DFT results

According to r2SCAN, intermetallic Ba4Ac2Al9 (space group R-3m) has a mass density of 4.78 g/cm3, an E_coh of 3.50 eV/atom and a DOS(EF) of 0.491 per eV per atom.
At the r2SCAN level, magnesium niobium fluoride (MgNbF6) (space group P4/m) shows a mass density of 3.15 g/cm3, an energy relative to the most stable decomposition products of 69 meV atom⁻¹, an E_coh of 5.10 eV/atom and a DOS(EF) of 0.14 per eV per atom.
According to r2SCAN, intermetallic Ba2SrPd2 (space group R-3m) has a mass density of 4.82 g/cm3, an E_coh of 3.27 eV/atom and a DOS(EF) of 0.394 per eV per atom.
According to r2SCAN, scheelite-type CaMoO4 (space group I41/a) has a mass density of 4.28 g/cm3, an energy relative to the most stable decomposition products of -184 meV atom⁻¹ and an E_coh of 5.92 eV/atom. As measured, CaMoO4 (I41/a) has a density of 4.255 g/cm³ (single crystal, 298 K).
According to r2SCAN, intermetallic Fe2Co3Al5 (space group R-3m) has a mass density of 6.17 g/cm3, an energy relative to the most stable decomposition products of 39 meV atom⁻¹, an E_coh of 4.53 eV/atom and a DOS(EF) of 0.36 per eV per atom.
At the r²SCAN+rVV10 level, Li2CuI3 (space group Imm2) shows a mass density of 4.22 g/cm3, an energy relative to the most stable decomposition products of 25 meV atom⁻¹ and an E_coh of 2.91 eV/atom.
According to r2SCAN, sodium calcium palladium hydride (NaCa2PdH5) (space group I4/mcm) has a mass density of 3.04 g/cm3, an energy relative to the most stable decomposition products of 32 meV atom⁻¹ and an E_coh of 2.87 eV/atom.
At the r2SCAN level, LiO4ScSi (space group Pnma) shows a mass density of 3.20 g/cm3, an energy relative to the most stable decomposition products of -14 meV atom⁻¹ and an E_coh of 6.32 eV/atom.